Calculated properties

Crystal; Case; Functional; Remark; Infrared intensity (per cell, summed over both in-plane directions) [km/mol]
hydroxylated α-Al2O3(0001), with 15.3 bridging OH per nm²; "band of the bend of OH bonded to two Al (the 3rd highest in wavenumber of 3 such; one mode per cell) at the reacting site before the step O-H* + HfI4 → O-HfI3* + HI, 1.4 nm² cell"; DFT (PBEsol); "not checked against measurements; less sure, as it couples to atoms that were held; rough, from few k-points"; 670
Si(100)-(2×1), with one NH2 and one H on each dimer, and every NH2 on the same side of the row; band of the symmetric Mo-O stretch of O bonded to Mo (one mode per cell) at the reacting site after the step N-H* + MoO2Cl2 → N-MoO2Cl* + HCl, 1.2 nm² cell; DFT (PBEsol); "not checked against measurements; the product may have lower forms; rough, from few k-points"; 170